{"compound": "a free-standing (011) film of 8 cation layers cut from polar orthorhombic (Pca21) HfO2", "system": "polar axis c, with 1 × (O replaced by N on the positive face and O replaced by F on the negative face) per 37 Å² cell", "method": "r²SCAN+rVV10", "remark": "not checked against measurements", "average bond length d_avg in cation layer 1 counted from the face on the positive side of the polarization [Å]": 2.074, "average bond length d_avg in cation layer 2 counted from the face on the positive side of the polarization [Å]": 2.147, "average bond length d_avg in cation layer 3 counted from the face on the positive side of the polarization [Å]": 2.137, "average bond length d_avg in cation layer 4 counted from the face on the positive side of the polarization [Å]": 2.130, "average bond length d_avg in cation layer 5 counted from the face on the positive side of the polarization [Å]": 2.130, "average bond length d_avg in cation layer 6 counted from the face on the positive side of the polarization [Å]": 2.129}
{"compound": "unsupported (111) nanosheet comprising 5 cationic layers of orthorhombic Pca21-Hf0.5Zr0.5O2", "system": "pristine surfaces, applied biaxial strain +3%, c-axis polarization, Hf and Zr occupying alternate cation planes", "method": "r²SCAN+rVV10", "remark": "not checked against measurements", "average bond length d_avg in cation layer 1 counted from the face on the positive side of the polarization [Å]": 2.114, "average bond length d_avg in cation layer 2 counted from the face on the positive side of the polarization [Å]": 2.133, "average bond length d_avg in cation layer 3 counted from the face on the positive side of the polarization [Å]": 2.135, "average bond length d_avg in cation layer 4 counted from the face on the positive side of the polarization [Å]": 2.139, "average bond length d_avg in cation layer 5 counted from the face on the positive side of the polarization [Å]": 2.121}
{"compound": "free-standing (112) slab of tetragonal (P42/nmc) ZrO2 with 5 cation layers", "system": "Miller indices referred to a 3.6 × 3.6 × 5.2 Å cell, clean surface, symmetry-constrained", "method": "r²SCAN+rVV10", "remark": "not checked against measurements; keeps its phase only while its symmetry is held", "avg. bond length (cation layer no. 1 from the surface, top/bottom avg.) [Å]": 2.081, "avg. bond length (cation layer no. 2 from the surface, top/bottom avg.) [Å]": 2.154, "avg. bond length (cation layer no. 3 from the surface, top/bottom avg.) [Å]": 2.182}